First-principles data

| crystal | space group | system | theory | average outward relaxation of the first-neighbor shell around the defect [angstrom] | greatest distance moved by any host atom [angstrom] |
|---|---|---|---|---|---|
| cubic LiScPdSn | No. 216 | neutral vacancy on the tin sublattice, 32-atom cell | r²SCAN | -0.110 | 0.262 |
| TlGe3SbTe5 | Cm | neutral Sb-on-Te antisite (site 1 of 5), 30-atom cell | r²SCAN | -0.102 | 0.123 |
| cubic MgFe3C | No. 221 | neutral vacancy on the iron sublattice, 35-atom cell | PBEsol | -0.108 | 0.201 |
| tetragonal TiCu2Ge | No. 123 | neutral vacancy on the copper sublattice, 32-atom cell | r²SCAN | -0.015 | 0.065 |
| hexagonal TiMo2TaS8 | No. 187 | neutral tantalum-on-molybdenum antisite defect, 36-atom cell | rVV10 | 0.029 | 0.032 |
| YAuIn | P31m | neutral Y-on-In antisite, 27-atom cell | r²SCAN | 0.014 | 0.146 |
| tetragonal K2MnI5 | No. 107 | neutral vacancy on the iodine sublattice (1-fold site), 32-atom cell | r²SCAN | 0.165 | 0.261 |
| trigonal ordered Ge0.6875Si0.3125 | No. 156 | neutral vacancy on the germanium sublattice (site 7 of 11), 48-atom cell | r²SCAN | -0.392 | 0.406 |
| orthorhombic Sr2Rh4BiSb3 | No. 21 | neutral vacancy on the rhodium sublattice (site 2 of 3), 30-atom cell | r²SCAN | -0.022 | 0.108 |
| TiVWSi6 | P2 | neutral W vacancy, 36-atom cell | r²SCAN | -0.071 | 0.158 |
| monoclinic MgSc2HfN4 | No. 10 | neutral vacancy on the scandium sublattice (site 2 of 2), 32-atom cell | r²SCAN | 0.117 | 0.135 |
| tetragonal RbLi2SbSe4 | No. 121 | neutral vacancy on the antimony sublattice, 64-atom cell | r²SCAN | -0.714 | 1.923 |
| rhombohedral Nb4Rh | No. 166 | neutral vacancy on the rhodium sublattice, 35-atom cell | r²SCAN | -0.072 | 0.086 |
| rhombohedral RbScTl2I6 | No. 146 | neutral rubidium-on-thallium antisite defect (site 1 of 2), 30-atom cell | r²SCAN | 0.097 | 0.436 |
| hexagonal BaAuGe | No. 194 | neutral gold-on-germanium antisite defect, 24-atom cell | r²SCAN | 0.202 | 0.202 |
| monoclinic Pb4SnSTe4 | No. 12 | neutral vacancy on the tellurium sublattice (next to 3 Pb and 3 Sn), 30-atom cell | r²SCAN | -0.146 | 0.480 |
| trigonal Ta10Ga6C | No. 162 | neutral vacancy on the tantalum sublattice (site 2 of 3), 34-atom cell | r²SCAN | -0.121 | 0.149 |
| tetragonal AuAlS2 | No. 84 | neutral vacancy on the sulfur sublattice, 32-atom cell | r²SCAN | -0.199 | 0.748 |
| Mg2Cd4S3Se3 | P3m1 | neutral Se vacancy (next to 1 Cd and 3 Mg), 48-atom cell | r²SCAN | -0.293 | 0.964 |
| orthorhombic Sc4AgAl3 | No. 47 | neutral vacancy on the aluminum sublattice (site 1 of 2), 32-atom cell | r²SCAN | -0.107 | 0.130 |
| triclinic In5AlPSb5 | No. 1 | neutral aluminum-on-indium antisite defect (site 1 of 5), 36-atom cell | PBEsol | -0.131 | 0.137 |
| Nb2W5Mo5 | C2/m | neutral Nb vacancy, 36-atom cell | r²SCAN | -0.035 | 0.040 |
| triclinic ZnAl2Se3Te | No. 1 | neutral vacancy on the tellurium sublattice, 35-atom cell | HSE06 | -0.151 | 0.683 |
| monoclinic ZrPtSSe3 | No. 6 | neutral sulfur-on-platinum antisite defect, 24-atom cell | r2SCAN+D3(BJ) | 0.059 | 0.110 |
| monoclinic Li3SbNi2O6 | No. 12 | neutral vacancy on the nickel sublattice, 36-atom cell | r²SCAN | 0.163 | 0.256 |
| monoclinic TaMo3S4Te4 | No. 6 | neutral molybdenum-on-tellurium antisite defect (site 2 of 4), 24-atom cell | r2SCAN+rVV10 | -0.140 | 0.148 |
| W8Mo | I4/mmm | neutral W vacancy (next to 2 Mo and 6 W), 27-atom cell | r²SCAN | -0.004 | 0.018 |
| tetragonal CaInN | No. 129 | neutral vacancy on the calcium sublattice, 24-atom cell | r²SCAN | 0.167 | 0.183 |
| cubic ordered LuSe0.75S0.25 | No. 221 | neutral vacancy on the lutetium sublattice (next to 2 S and 4 Se), 32-atom cell | r²SCAN | -0.023 | 0.074 |
| tetragonal Ni9Zn2Sb | No. 123 | neutral vacancy on the zinc sublattice, 48-atom cell | r²SCAN | -0.051 | 0.075 |
| tetragonal NbRhAu | No. 107 | neutral vacancy on the niobium sublattice, 27-atom cell | r²SCAN | -0.016 | 0.448 |
| hexagonal Ti3Cu4Si2 | No. 189 | neutral vacancy on the titanium sublattice, 27-atom cell | r²SCAN | -0.021 | 0.367 |